{"compound": "Nb₂WSi₃C₆", "space_group": "P3m1, trigonal", "system": "Sn incorporated on the C sublattice (site 1 of 6), 1 in 24", "method": "r2SCAN+SOC", "density of states within about 0.4 eV of the Fermi energy [states/eV per atom]": 0.286}
{"compound": "TaWS₃Se", "space_group": "Pm, monoclinic", "system": "neutral S-site vacancy (site 2 of 6), 24-atom cell, from the pure elements", "method": "rVV10", "defect formation enthalpy ΔH_f [eV]": 3.0}
{"compound": "In₂NP", "space_group": "P3m1, trigonal", "system": "neutral In-site vacancy (site 4 of 6), 36-atom cell", "method": "DFT (r2SCAN)", "remark": "doubtful: the moment doesn't fit the electron count, so bands are partly filled on this k-mesh", "total magnetic moment per cell [μB]": 1.874, "largest on-site spin moment [μB]": 0.614}
{"compound": "PdSe₆I₂", "space_group": "P1̄, triclinic", "system": "free-standing 2D crystal, 3 layers", "method": "DFT (LDA)", "EA [eV]": 4.7}
{"compound": "Zr3SSe3Te2", "space_group": "P3m1", "system": "Sb substituting for Te (site 1 of 2), 1 in 8", "method": "HSE06+D3(BJ)", "substitution energy E_sub [eV]": 1.5}
{"compound": "Y₂AuCuSi₂", "space_group": "P6̄m2, hexagonal", "system": "Ni incorporated on the Cu sublattice, 1 in 4", "method": "SOGGA", "density of states within about 0.4 eV of the Fermi energy [states/eV per atom]": 0.465}
{"compound": "Zr8IrPt15Ag8", "space_group": "I-4m2", "method": "DFT (LDA)", "density of states within about 0.4 eV of the Fermi energy [states/eV per atom]": 0.371}
{"compound": "Zn₃GeSb₄", "space_group": "I4̄2m, tetragonal", "system": "neutral Zn-site vacancy (site 2 of 2), 32-atom cell", "method": "HSE12", "density of states within about 0.4 eV of the Fermi energy [states/eV per atom]": 0.325}